BAlAs<sub>2</sub> [#115] by PBE => computed direct gap E<sub>g</sub>,dir 0.726 eV